DFT results

Q: What does HSE give for the ZrTiMo2C4 (010) surface (C2/m, No. 12) (t_film = 7.7 Å) (remark: doubtful: it includes the strain energy of another functional's geometry)?
A: The surface energy is 3.1 J/m².